Relaxed structures from a DFT study of Pd at the (21-31) twin boundary in hcp Ru

They can include metastable forms and reference structures, such as a clean host or a free molecule. Learned potentials proposed many of the starting structures, and made any amorphous part.

A periodic cell (PdRu167), relaxed in r2SCAN with the first 24 atoms held:
168
Lattice="8.6692 6.1701 0 -6.474 6.1701 0 0 0 24.8674" pbc="T T T"
Ru -2.416 6.273 0.571
Ru 2.632 6.273 0.571
Ru 7.68 6.273 0.571
Ru -1.919 2.56 0.914
Ru 3.129 2.56 0.914
Ru 1.702 8.73 0.914
Ru -0.534 4.715 1.592
Ru 4.514 4.715 1.592
Ru 3.087 10.885 1.592
Ru 0.551 2.303 1.689
Ru -0.875 8.473 1.689
Ru 4.173 8.473 1.689
Ru -2.361 2.955 23.524
Ru 2.687 2.955 23.524
Ru -3.431 5.287 23.465
Ru 1.617 5.287 23.465
Ru 6.665 5.287 23.465
Ru 1.261 9.125 23.524
Ru 0.234 3.251 24.295
Ru -1.192 9.421 24.295
Ru 3.856 9.421 24.295
Ru -5.105 6.892 24.648
Ru -0.057 6.892 24.648
Ru 4.99 6.892 24.648
Ru -3.016 4.412 2.403
Ru 2.032 4.41 2.402
Ru 0.606 10.581 2.402
Ru -4.117 6.79 2.506
Ru 0.933 6.791 2.512
Ru 5.982 6.792 2.513
Ru -0.157 0.36 3.262
Ru -1.588 6.529 3.263
Ru 3.463 6.531 3.261
Ru -1.244 2.755 3.477
Ru 3.805 2.756 3.477
Ru 2.381 8.927 3.478
Ru 1.279 2.459 4.162
Ru -0.148 8.633 4.157
Ru 4.9 8.631 4.161
Ru -4.86 4.868 4.256
Ru 0.187 4.865 4.257
Ru 5.237 4.866 4.257
Ru -2.335 4.576 4.995
Ru 2.711 4.577 4.991
Ru 1.285 10.747 4.997
Ru 1.646 6.974 5.137
Ru 6.694 6.973 5.136
Ru -3.397 6.976 5.155
Ru 0.545 0.511 5.86
Ru -0.876 6.682 5.852
Ru 4.17 6.68 5.86
Ru -0.531 2.933 6.024
Ru -1.953 9.102 6.02
Ru 3.093 9.102 6.023
Ru 1.993 2.629 6.732
Ru 0.579 8.787 6.735
Ru 5.623 8.788 6.735
Ru -4.131 5.036 6.883
Ru 0.92 5.04 6.878
Ru 5.963 5.028 6.886
Ru -1.607 4.757 7.636
Ru 3.441 4.753 7.634
Ru 2.017 10.923 7.632
Ru -2.666 7.15 7.726
Ru 2.388 7.145 7.758
Ru 7.438 7.145 7.76
Ru -0.117 6.841 8.469
Ru -5.187 6.852 8.478
Ru 4.902 6.854 8.478
Ru 0.192 3.096 8.596
Ru -1.228 9.276 8.587
Ru 3.821 9.278 8.603
Ru -2.301 2.8 9.282
Ru 2.726 2.808 9.287
Ru 1.321 8.97 9.283
Ru -3.446 5.17 9.532
Ru 1.609 5.18 9.529
Ru 6.661 5.182 9.53
Ru -0.902 4.864 10.251
Ru 4.125 4.899 10.263
Ru 2.698 11.062 10.265
Ru -0.533 1.107 10.361
Pd -1.95 7.279 10.385
Ru 3.091 7.284 10.367
Ru -4.49 7.061 11.045
Ru 0.613 7.052 11.041
Ru 5.629 7.053 11.029
Ru 0.93 3.22 11.091
Ru -0.479 9.409 11.095
Ru 4.563 9.386 11.093
Ru -1.657 2.919 11.863
Ru 3.373 2.941 11.876
Ru 1.971 9.096 11.863
Ru -2.821 5.44 12.237
Ru 2.271 5.436 12.207
Ru 7.295 5.443 12.208
Ru -5.495 6.063 13.014
Ru -0.443 6.072 13
Ru 4.616 6.067 13.007
Ru 0.495 3.615 13.352
Ru -0.934 9.78 13.354
Ru 4.115 9.795 13.354
Ru -0.894 1.459 14.032
Ru -2.321 7.631 14.039
Ru 2.728 7.625 14.026
Ru -1.981 3.868 14.124
Ru 3.068 3.873 14.132
Ru 1.645 10.038 14.125
Ru 1.587 1.762 14.842
Ru 0.162 7.931 14.84
Ru 5.211 7.931 14.84
Ru 1.259 5.554 14.948
Ru 6.31 5.55 14.952
Ru -3.785 5.553 14.955
Ru -1.268 5.814 15.7
Ru 3.779 5.814 15.7
Ru 2.353 11.983 15.699
Ru -0.184 3.418 15.914
Ru -1.611 9.587 15.915
Ru 3.44 9.587 15.915
Ru -2.703 3.712 16.598
Ru 2.344 3.712 16.6
Ru 0.919 9.882 16.598
Ru -3.04 7.477 16.699
Ru 2.009 7.479 16.696
Ru 7.057 7.477 16.698
Ru 0.911 1.599 17.432
Ru -0.514 7.768 17.432
Ru 4.533 7.769 17.432
Ru -4.498 5.372 17.577
Ru 0.55 5.372 17.575
Ru 5.598 5.372 17.576
Ru -1.972 5.662 18.295
Ru 3.075 5.662 18.295
Ru 1.649 11.831 18.296
Ru -0.894 3.243 18.46
Ru 4.153 3.243 18.461
Ru 2.727 9.412 18.46
Ru -3.425 3.553 19.172
Ru 1.622 3.554 19.172
Ru 0.196 9.724 19.171
Ru -3.768 7.306 19.32
Ru 1.28 7.306 19.319
Ru 6.328 7.306 19.32
Ru 0.18 1.42 20.07
Ru -1.246 7.59 20.07
Ru 3.802 7.59 20.07
Ru -5.239 5.198 20.198
Ru -0.192 5.198 20.197
Ru 4.856 5.198 20.198
Ru -2.707 5.492 20.915
Ru 2.341 5.492 20.915
Ru 7.389 5.492 20.915
Ru -1.619 3.075 21.035
Ru 3.429 3.075 21.035
Ru 2.002 9.245 21.034
Ru 0.88 3.372 21.719
Ru -0.546 9.541 21.719
Ru 4.501 9.542 21.719
Ru -4.459 7.162 21.97
Ru 0.589 7.161 21.97
Ru 5.636 7.162 21.97
Ru -0.501 1.277 22.699
Ru -1.927 7.447 22.699
Ru 3.121 7.447 22.699
Ru -0.889 5.06 22.798
Ru 4.159 5.06 22.798
Ru 2.733 11.23 22.798

A periodic cell (PdRu167), relaxed in r2SCAN with the first 24 atoms held:
168
Lattice="8.6692 6.1701 0 -6.474 6.1701 0 0 0 24.8674" pbc="T T T"
Ru -2.416 6.273 0.571
Ru 2.632 6.273 0.571
Ru 7.68 6.273 0.571
Ru -1.919 2.56 0.914
Ru 3.129 2.56 0.914
Ru 1.702 8.73 0.914
Ru -0.534 4.715 1.592
Ru 4.514 4.715 1.592
Ru 3.087 10.885 1.592
Ru 0.551 2.303 1.689
Ru -0.875 8.473 1.689
Ru 4.173 8.473 1.689
Ru -2.361 2.955 23.524
Ru 2.687 2.955 23.524
Ru -3.431 5.287 23.465
Ru 1.617 5.287 23.465
Ru 6.665 5.287 23.465
Ru 1.261 9.125 23.524
Ru 0.234 3.251 24.295
Ru -1.192 9.421 24.295
Ru 3.856 9.421 24.295
Ru -5.105 6.892 24.648
Ru -0.057 6.892 24.648
Ru 4.99 6.892 24.648
Ru -3.016 4.41 2.403
Ru 2.031 4.41 2.402
Ru 0.606 10.581 2.403
Ru -4.116 6.793 2.513
Ru 0.934 6.792 2.514
Ru 5.979 6.793 2.513
Ru -0.161 0.36 3.259
Ru -1.585 6.53 3.259
Ru 3.463 6.531 3.264
Ru -1.242 2.756 3.479
Ru 3.804 2.755 3.477
Ru 2.378 8.925 3.479
Ru 1.278 2.462 4.171
Ru -0.152 8.632 4.163
Ru 4.898 8.634 4.158
Ru -4.863 4.865 4.258
Ru 0.187 4.867 4.259
Ru 5.233 4.865 4.258
Ru -2.34 4.576 4.997
Ru 2.713 4.575 4.996
Ru 1.282 10.747 4.994
Ru -3.403 6.97 5.136
Ru 1.64 6.974 5.141
Ru 6.688 6.972 5.135
Ru 0.544 0.512 5.86
Ru -0.881 6.678 5.859
Ru 4.164 6.672 5.868
Ru -0.536 2.933 6.022
Ru -1.961 9.101 6.027
Ru 3.09 9.103 6.023
Ru 1.988 2.613 6.714
Ru 0.572 8.792 6.733
Ru 5.62 8.791 6.734
Ru -4.132 5.039 6.882
Ru 0.916 5.036 6.885
Ru 5.97 5.039 6.883
Ru -1.611 4.75 7.626
Ru 3.445 4.776 7.62
Ru 2.02 10.938 7.638
Ru -2.64 7.125 7.748
Ru 2.384 7.154 7.763
Ru 7.427 7.152 7.76
Ru -5.21 6.841 8.469
Ru -0.146 6.856 8.48
Ru 4.899 6.852 8.479
Ru 0.163 3.115 8.608
Ru -1.195 9.264 8.583
Ru 3.815 9.276 8.6
Ru -2.31 2.807 9.285
Pd 2.743 2.804 9.275
Ru 1.32 8.978 9.283
Ru -3.448 5.196 9.54
Ru 6.654 5.188 9.534
Ru 1.592 5.209 9.553
Ru -0.932 4.906 10.276
Ru 4.135 4.923 10.28
Ru 2.691 11.071 10.269
Ru -0.544 1.116 10.358
Ru -1.945 7.273 10.365
Ru 3.077 7.299 10.368
Ru 0.573 7.058 11.044
Ru 5.615 7.056 11.024
Ru 0.922 3.227 11.104
Ru -4.478 7.075 11.056
Ru -0.494 9.395 11.084
Ru 4.559 9.399 11.089
Ru -1.657 2.92 11.866
Ru 3.385 2.931 11.858
Ru 1.956 9.101 11.866
Ru -2.796 5.452 12.221
Ru 2.26 5.459 12.217
Ru 7.293 5.461 12.219
Ru -5.482 6.056 13.003
Ru -0.435 6.064 13.013
Ru 4.619 6.056 13.016
Ru 0.498 3.616 13.353
Ru -0.914 9.772 13.351
Ru 4.125 9.773 13.353
Ru -0.884 1.457 14.029
Ru -2.314 7.628 14.03
Ru 2.736 7.628 14.03
Ru -1.977 3.87 14.126
Ru 3.079 3.865 14.12
Ru 1.652 10.041 14.126
Ru 1.593 1.76 14.838
Ru 0.169 7.928 14.842
Ru 5.218 7.928 14.841
Ru -3.783 5.549 14.949
Ru 1.268 5.547 14.95
Ru 6.317 5.548 14.952
Ru -1.265 5.812 15.699
Ru 3.785 5.811 15.697
Ru 2.358 11.982 15.701
Ru -0.179 3.415 15.916
Ru -1.605 9.586 15.914
Ru 3.444 9.587 15.917
Ru -2.699 3.712 16.599
Ru 2.349 3.711 16.597
Ru 0.923 9.881 16.598
Ru -3.035 7.476 16.695
Ru 2.014 7.476 16.696
Ru 7.061 7.476 16.697
Ru 0.916 1.597 17.432
Ru -0.511 7.767 17.431
Ru 4.538 7.766 17.431
Ru -4.494 5.371 17.577
Ru 0.555 5.371 17.575
Ru 5.602 5.37 17.576
Ru -1.968 5.661 18.295
Ru 3.079 5.661 18.295
Ru 1.653 11.831 18.295
Ru -0.891 3.241 18.461
Ru 4.157 3.241 18.46
Ru 2.731 9.41 18.46
Ru -3.422 3.552 19.172
Ru 1.626 3.553 19.171
Ru 0.199 9.722 19.171
Ru -3.765 7.305 19.319
Ru 1.283 7.305 19.319
Ru 6.331 7.305 19.32
Ru 0.183 1.419 20.07
Ru -1.243 7.589 20.07
Ru 3.804 7.589 20.07
Ru -5.237 5.197 20.197
Ru -0.189 5.197 20.197
Ru 4.859 5.197 20.197
Ru -2.705 5.491 20.915
Ru 2.343 5.492 20.915
Ru 7.391 5.491 20.915
Ru -1.617 3.074 21.034
Ru 3.431 3.075 21.034
Ru 2.005 9.244 21.035
Ru 0.881 3.371 21.719
Ru -0.545 9.541 21.719
Ru 4.503 9.541 21.719
Ru -4.458 7.161 21.97
Ru 0.59 7.161 21.97
Ru 5.638 7.161 21.97
Ru -0.499 1.276 22.699
Ru -1.926 7.446 22.699
Ru 3.122 7.446 22.699
Ru -0.888 5.06 22.798
Ru 4.159 5.06 22.798
Ru 2.734 11.23 22.798

A slab (PdRu167, net moment 8.4 μB), relaxed in r2SCAN with the first 24 atoms held:
168
Lattice="8.6692 6.1701 0 -6.474 6.1701 0 0 0 36.56" pbc="T T F"
Ru -3.426 5.297 16.71
Ru 1.621 5.297 16.71
Ru 6.669 5.297 16.71
Ru -2.357 2.965 16.772
Ru 2.691 2.965 16.772
Ru 1.265 9.135 16.772
Ru 0.242 3.263 17.549
Ru -1.184 9.433 17.549
Ru 3.864 9.433 17.549
Ru -5.107 6.9 17.895
Ru -0.059 6.9 17.895
Ru 4.989 6.9 17.895
Ru -2.416 6.271 18.692
Ru 2.632 6.271 18.692
Ru 7.679 6.271 18.692
Ru -1.924 2.556 19.03
Ru 3.123 2.556 19.03
Ru 1.697 8.726 19.03
Ru -0.541 4.71 19.712
Ru 4.506 4.71 19.712
Ru 3.08 10.88 19.712
Ru 0.541 2.297 19.809
Ru -0.885 8.467 19.809
Ru 4.162 8.467 19.809
Ru -5.607 5.982 6.497
Ru -0.56 5.982 6.497
Ru 4.488 5.982 6.497
Ru 0.575 3.576 6.624
Ru -0.851 9.746 6.624
Ru 4.197 9.746 6.624
Ru -1.929 3.941 7.256
Ru 3.119 3.941 7.256
Ru 1.692 10.111 7.256
Ru -0.891 1.531 7.421
Ru -2.317 7.701 7.421
Ru 2.73 7.701 7.42
Ru 1.646 1.753 8.11
Ru 0.22 7.923 8.11
Ru 5.267 7.923 8.11
Ru -3.785 5.565 8.199
Ru 1.263 5.565 8.199
Ru 6.31 5.565 8.199
Ru -1.262 5.819 8.944
Ru 3.785 5.819 8.944
Ru 2.359 11.989 8.944
Ru -0.165 3.411 9.081
Ru -1.591 9.581 9.081
Ru 3.457 9.581 9.081
Ru -2.7 3.725 9.815
Ru 2.347 3.725 9.815
Ru 0.921 9.895 9.815
Ru -3.04 7.487 9.979
Ru 2.008 7.487 9.979
Ru 7.055 7.487 9.979
Ru 0.909 1.616 10.702
Ru -0.517 7.786 10.702
Ru 4.53 7.786 10.702
Ru -4.491 5.386 10.828
Ru 0.556 5.386 10.828
Ru 5.604 5.386 10.828
Ru -1.967 5.671 11.559
Ru 3.081 5.671 11.559
Ru 1.655 11.841 11.559
Ru -0.89 3.261 11.707
Ru 4.158 3.261 11.707
Ru 2.732 9.431 11.707
Ru -3.419 3.568 12.402
Ru 1.629 3.568 12.402
Ru 0.202 9.738 12.402
Ru -3.765 7.316 12.572
Ru 1.283 7.316 12.572
Ru 6.331 7.316 12.572
Ru 0.184 1.429 13.315
Ru -1.242 7.599 13.315
Ru 3.806 7.599 13.315
Ru -5.232 5.206 13.444
Ru -0.185 5.205 13.444
Ru 4.863 5.205 13.444
Ru -2.7 5.505 14.168
Ru 2.347 5.504 14.168
Ru 7.395 5.505 14.168
Ru -1.617 3.084 14.281
Ru 3.431 3.084 14.281
Ru 2.004 9.254 14.281
Ru 0.881 3.383 14.972
Ru -0.545 9.553 14.972
Ru 4.503 9.553 14.972
Ru -4.456 7.173 15.224
Ru 0.592 7.173 15.223
Ru 5.639 7.173 15.223
Ru -0.496 1.285 15.956
Ru -0.884 5.07 16.049
Ru 4.163 5.07 16.049
Ru -1.922 7.455 15.956
Ru 3.125 7.455 15.956
Ru 2.737 11.24 16.049
Ru -3.024 4.407 20.518
Ru 2.024 4.407 20.52
Ru 0.597 10.576 20.519
Ru -4.124 6.787 20.627
Ru 0.923 6.786 20.63
Ru 5.97 6.785 20.627
Ru -0.17 0.356 21.377
Ru -1.595 6.526 21.377
Ru 3.452 6.525 21.377
Ru -1.253 2.749 21.593
Ru 3.794 2.749 21.593
Ru 2.367 8.918 21.594
Ru 1.265 2.455 22.278
Ru -0.16 8.624 22.278
Ru 4.887 8.623 22.277
Ru -4.869 4.861 22.37
Ru 0.177 4.86 22.369
Ru 5.225 4.862 22.369
Ru -2.345 4.566 23.111
Ru 2.699 4.566 23.115
Ru 1.275 10.736 23.11
Ru -3.411 6.968 23.258
Ru 1.636 6.968 23.26
Ru 6.686 6.97 23.261
Ru 0.539 0.504 23.979
Ru -0.885 6.671 23.982
Ru 4.16 6.674 23.978
Ru -0.539 2.927 24.151
Ru -1.965 9.094 24.151
Ru 3.083 9.096 24.15
Ru 1.989 2.623 24.858
Ru 0.563 8.792 24.857
Ru 5.609 8.795 24.861
Ru -4.137 5.033 24.988
Ru 0.916 5.034 25.018
Ru 5.957 5.033 24.99
Ru -1.613 4.742 25.732
Ru 3.437 4.741 25.736
Ru 2.012 10.91 25.731
Ru -2.683 7.144 25.858
Ru 2.37 7.142 25.867
Ru 7.413 7.145 25.862
Ru -5.204 6.842 26.578
Ru 4.893 6.845 26.573
Ru -0.163 6.851 26.591
Ru -1.25 9.262 26.747
Ru 0.182 3.083 26.751
Ru 3.795 9.244 26.753
Ru -2.336 2.774 27.48
Ru 2.718 2.779 27.466
Ru 1.285 8.945 27.476
Ru -3.428 5.175 27.612
Ru 1.611 5.18 27.614
Ru 6.659 5.182 27.606
Ru 4.155 4.906 28.347
Ru -0.894 4.921 28.359
Ru -1.96 7.281 28.445
Ru 3.111 7.289 28.433
Ru 2.709 11.096 28.356
Ru -0.51 1.129 28.459
Ru -4.478 7.036 29.135
Ru 0.531 7.091 29.129
Ru 5.61 7.058 29.134
Ru 0.94 3.237 29.293
Ru -0.481 9.482 29.301
Ru 4.57 9.469 29.301
Ru -1.617 2.935 29.944
Ru 3.456 2.884 29.928
Ru 2.027 9.104 29.928
Ru -2.717 5.346 30.064
Ru 7.361 5.347 30.064
Pd 2.316 5.398 30.204

A slab (PdRu168, net moment 9.2 μB), relaxed in r2SCAN with the first 24 atoms held:
169
Lattice="8.6692 6.1701 0 -6.474 6.1701 0 0 0 36.56" pbc="T T F"
Ru -3.426 5.297 16.71
Ru 1.621 5.297 16.71
Ru 6.669 5.297 16.71
Ru -2.357 2.965 16.772
Ru 2.691 2.965 16.772
Ru 1.265 9.135 16.772
Ru 0.242 3.263 17.549
Ru -1.184 9.433 17.549
Ru 3.864 9.433 17.549
Ru -5.107 6.9 17.895
Ru -0.059 6.9 17.895
Ru 4.989 6.9 17.895
Ru -2.416 6.271 18.692
Ru 2.632 6.271 18.692
Ru 7.679 6.271 18.692
Ru -1.924 2.556 19.03
Ru 3.123 2.556 19.03
Ru 1.697 8.726 19.03
Ru -0.541 4.71 19.712
Ru 4.506 4.71 19.712
Ru 3.08 10.88 19.712
Ru 0.541 2.297 19.809
Ru -0.885 8.467 19.809
Ru 4.162 8.467 19.809
Pd 1.945 5.723 5.676
Ru -5.607 5.983 6.491
Ru -0.608 5.975 6.487
Ru 4.532 6.024 6.472
Ru 0.55 3.584 6.605
Ru -0.844 9.752 6.625
Ru 4.195 9.753 6.625
Ru 3.102 3.905 7.238
Ru -1.939 3.936 7.261
Ru 1.694 10.108 7.259
Ru -0.891 1.528 7.422
Ru -2.313 7.694 7.417
Ru 2.743 7.703 7.392
Ru 1.644 1.766 8.096
Ru 0.217 7.926 8.108
Ru 5.266 7.915 8.113
Ru -3.787 5.569 8.203
Ru 1.235 5.559 8.218
Ru 6.327 5.558 8.217
Ru 3.789 5.814 8.927
Ru 2.361 11.99 8.945
Ru -1.273 5.822 8.956
Ru -0.17 3.413 9.09
Ru -1.594 9.585 9.081
Ru 3.461 9.587 9.09
Ru -2.702 3.728 9.819
Ru 2.35 3.728 9.813
Ru 0.931 9.887 9.819
Ru -3.046 7.492 9.979
Ru 2.011 7.487 9.973
Ru 7.058 7.488 9.979
Ru 0.908 1.618 10.699
Ru -0.518 7.789 10.694
Ru 4.532 7.783 10.699
Ru -4.491 5.388 10.83
Ru 0.555 5.385 10.828
Ru 5.603 5.382 10.826
Ru -1.968 5.674 11.56
Ru 3.081 5.671 11.552
Ru 1.656 11.841 11.559
Ru -0.888 3.262 11.707
Ru 4.157 3.262 11.705
Ru 2.734 9.429 11.708
Ru -3.418 3.568 12.404
Ru 1.628 3.57 12.404
Ru 0.203 9.738 12.402
Ru -3.767 7.317 12.571
Ru 1.284 7.315 12.568
Ru 6.33 7.316 12.571
Ru 0.184 1.43 13.315
Ru -1.242 7.601 13.316
Ru 3.806 7.598 13.315
Ru -5.233 5.206 13.445
Ru 4.863 5.205 13.443
Ru -0.186 5.207 13.45
Ru -2.701 5.505 14.167
Ru 2.347 5.505 14.167
Ru 7.394 5.505 14.167
Ru -1.618 3.085 14.282
Ru 3.432 3.085 14.281
Ru 2.005 9.254 14.281
Ru 0.882 3.382 14.972
Ru -0.544 9.553 14.971
Ru 4.503 9.552 14.972
Ru -4.456 7.173 15.222
Ru 0.592 7.173 15.223
Ru 5.64 7.173 15.223
Ru -0.496 1.286 15.956
Ru -0.885 5.069 16.047
Ru 4.163 5.07 16.048
Ru -1.922 7.456 15.954
Ru 3.125 7.455 15.956
Ru 2.737 11.24 16.049
Ru -3.024 4.407 20.518
Ru 2.024 4.407 20.518
Ru 0.597 10.577 20.518
Ru -4.125 6.786 20.627
Ru 0.923 6.786 20.627
Ru 5.971 6.786 20.627
Ru -0.169 0.356 21.377
Ru -1.595 6.525 21.377
Ru 3.452 6.526 21.377
Ru -1.253 2.749 21.593
Ru 3.794 2.749 21.593
Ru 2.368 8.919 21.593
Ru 1.266 2.454 22.278
Ru -0.16 8.624 22.278
Ru 4.888 8.624 22.278
Ru -4.869 4.862 22.37
Ru 0.179 4.862 22.37
Ru 5.226 4.862 22.37
Ru -2.346 4.566 23.111
Ru 2.702 4.566 23.111
Ru 1.276 10.736 23.111
Ru -3.411 6.968 23.261
Ru 1.637 6.968 23.261
Ru 6.685 6.968 23.261
Ru 0.539 0.504 23.982
Ru -0.888 6.674 23.982
Ru 4.16 6.674 23.982
Ru -0.538 2.925 24.152
Ru -1.965 9.095 24.152
Ru 3.083 9.095 24.152
Ru 1.99 2.623 24.86
Ru 0.563 8.793 24.86
Ru 5.611 8.793 24.86
Ru -4.138 5.031 24.992
Ru 0.91 5.031 24.992
Ru 5.958 5.031 24.992
Ru -1.613 4.742 25.731
Ru 3.435 4.742 25.731
Ru 2.008 10.912 25.731
Ru -2.683 7.146 25.862
Ru 2.365 7.146 25.862
Ru 7.413 7.146 25.862
Ru -5.206 6.845 26.582
Ru -0.158 6.845 26.582
Ru 4.89 6.845 26.582
Ru 0.179 3.086 26.747
Ru -1.247 9.256 26.747
Ru 3.801 9.256 26.747
Ru -2.333 2.772 27.479
Ru 2.715 2.772 27.479
Ru 1.288 8.942 27.479
Ru -3.43 5.179 27.615
Ru 1.618 5.179 27.615
Ru 6.666 5.179 27.616
Ru -0.52 1.114 28.45
Ru -0.904 4.925 28.359
Ru 4.144 4.925 28.359
Ru -1.947 7.284 28.45
Ru 3.101 7.284 28.45
Ru 2.718 11.095 28.359
Ru -4.483 7.059 29.141
Ru 0.564 7.058 29.141
Ru 5.612 7.059 29.141
Ru 0.951 3.299 29.303
Ru -0.476 9.469 29.302
Ru 4.572 9.469 29.302
Ru -1.595 2.935 29.937
Ru 3.453 2.935 29.937
Ru 2.026 9.105 29.937
Ru -2.725 5.342 30.063
Ru 2.322 5.342 30.063
Ru 7.37 5.342 30.063

A slab (PdRu167, net moment 8.5 μB), relaxed in r2SCAN with the first 24 atoms held:
168
Lattice="8.6692 6.1701 0 -6.474 6.1701 0 0 0 36.56" pbc="T T F"
Ru -3.426 5.297 16.71
Ru 1.621 5.297 16.71
Ru 6.669 5.297 16.71
Ru -2.357 2.965 16.772
Ru 2.691 2.965 16.772
Ru 1.265 9.135 16.772
Ru 0.242 3.263 17.549
Ru -1.184 9.433 17.549
Ru 3.864 9.433 17.549
Ru -5.107 6.9 17.895
Ru -0.059 6.9 17.895
Ru 4.989 6.9 17.895
Ru -2.416 6.271 18.692
Ru 2.632 6.271 18.692
Ru 7.679 6.271 18.692
Ru -1.924 2.556 19.03
Ru 3.123 2.556 19.03
Ru 1.697 8.726 19.03
Ru -0.541 4.71 19.712
Ru 4.506 4.71 19.712
Ru 3.08 10.88 19.712
Ru 0.541 2.297 19.809
Ru -0.885 8.467 19.809
Ru 4.162 8.467 19.809
Ru -5.607 5.982 6.497
Ru -0.56 5.982 6.497
Ru 4.488 5.982 6.497
Ru 0.575 3.576 6.624
Ru -0.851 9.746 6.624
Ru 4.197 9.746 6.624
Ru -1.929 3.941 7.256
Ru 3.118 3.941 7.256
Ru 1.692 10.111 7.256
Ru -0.891 1.531 7.42
Ru -2.317 7.701 7.42
Ru 2.73 7.701 7.42
Ru 1.646 1.753 8.11
Ru 0.22 7.923 8.11
Ru 5.267 7.923 8.11
Ru -3.785 5.566 8.199
Ru 1.262 5.565 8.199
Ru 6.31 5.566 8.199
Ru -1.263 5.819 8.944
Ru 3.785 5.819 8.944
Ru 2.359 11.989 8.944
Ru -0.165 3.411 9.081
Ru -1.591 9.581 9.081
Ru 3.457 9.581 9.081
Ru -2.7 3.725 9.815
Ru 2.347 3.725 9.815
Ru 0.921 9.895 9.815
Ru -3.04 7.487 9.979
Ru 2.007 7.487 9.979
Ru 7.055 7.487 9.979
Ru 0.909 1.616 10.702
Ru -0.517 7.786 10.702
Ru 4.53 7.786 10.702
Ru -4.491 5.386 10.828
Ru 0.556 5.386 10.828
Ru 5.604 5.386 10.828
Ru -1.967 5.671 11.559
Ru 3.081 5.671 11.559
Ru 1.655 11.841 11.559
Ru -0.89 3.261 11.707
Ru 4.158 3.261 11.707
Ru 2.732 9.431 11.707
Ru -3.419 3.569 12.402
Ru 1.629 3.568 12.402
Ru 0.202 9.739 12.402
Ru -3.765 7.316 12.572
Ru 1.283 7.316 12.572
Ru 6.331 7.316 12.572
Ru 0.184 1.429 13.315
Ru -1.242 7.6 13.315
Ru 3.806 7.599 13.315
Ru -5.232 5.206 13.444
Ru -0.185 5.205 13.444
Ru 4.863 5.206 13.444
Ru -2.7 5.505 14.168
Ru 2.347 5.505 14.168
Ru 7.395 5.505 14.168
Ru -1.617 3.084 14.281
Ru 3.431 3.084 14.281
Ru 2.004 9.254 14.281
Ru 0.881 3.383 14.972
Ru -0.545 9.553 14.972
Ru 4.503 9.553 14.972
Ru -4.456 7.173 15.224
Ru 0.591 7.173 15.223
Ru 5.639 7.173 15.224
Ru -0.496 1.285 15.956
Ru -0.884 5.07 16.049
Ru 4.163 5.07 16.049
Ru -1.923 7.455 15.956
Ru 3.125 7.455 15.956
Ru 2.737 11.24 16.049
Ru -3.024 4.407 20.517
Ru 2.024 4.407 20.519
Ru 0.597 10.577 20.518
Ru -4.126 6.786 20.628
Ru 0.922 6.786 20.626
Ru 5.97 6.785 20.625
Ru -0.169 0.356 21.379
Ru -1.596 6.526 21.376
Ru 3.451 6.525 21.379
Ru -1.254 2.749 21.592
Ru 3.794 2.749 21.594
Ru 2.368 8.919 21.593
Ru 1.266 2.454 22.278
Ru -0.161 8.624 22.277
Ru 4.886 8.622 22.279
Ru -4.869 4.862 22.368
Ru 0.179 4.861 22.369
Ru 5.227 4.862 22.371
Ru -2.346 4.566 23.11
Ru 2.701 4.564 23.113
Ru 1.276 10.737 23.11
Ru -3.413 6.971 23.263
Ru 1.635 6.968 23.261
Ru 6.683 6.969 23.261
Ru 0.537 0.504 23.979
Ru -0.891 6.674 23.98
Ru 4.161 6.675 23.982
Ru -0.534 2.925 24.153
Ru -1.964 9.094 24.154
Ru 3.083 9.095 24.152
Ru 1.994 2.622 24.886
Ru 0.562 8.795 24.861
Ru 5.609 8.794 24.857
Ru -4.138 5.032 24.986
Ru 0.909 5.033 24.989
Ru 5.956 5.031 24.992
Ru -1.614 4.743 25.727
Ru 3.438 4.74 25.732
Ru 2.008 10.915 25.726
Ru -2.682 7.144 25.869
Ru 2.363 7.144 25.859
Ru 7.408 7.147 25.856
Ru -5.211 6.84 26.581
Ru -0.163 6.849 26.574
Ru 4.887 6.834 26.594
Ru 3.802 9.254 26.745
Ru 0.174 3.088 26.753
Ru -1.26 9.26 26.754
Ru -2.332 2.772 27.476
Ru 2.708 2.775 27.479
Ru 1.287 8.946 27.47
Ru -3.431 5.175 27.607
Ru 1.616 5.181 27.598
Ru 6.669 5.178 27.62
Ru -0.536 1.113 28.442
Ru -0.904 4.927 28.352
Ru 4.139 4.928 28.358
Ru -1.928 7.277 28.442
Ru 3.103 7.282 28.441
Ru 2.726 11.105 28.353
Ru -4.516 7.035 29.13
Ru 0.569 7.058 29.133
Ru 5.615 7.062 29.149
Ru 0.944 3.339 29.312
Ru -0.426 9.465 29.282
Ru 4.575 9.474 29.304
Ru -1.591 2.939 29.931
Ru 2.052 9.1 29.93
Ru 2.259 5.356 30.047
Pd 3.481 2.891 30.081
Ru 7.385 5.348 30.066
Ru -2.732 5.358 30.056
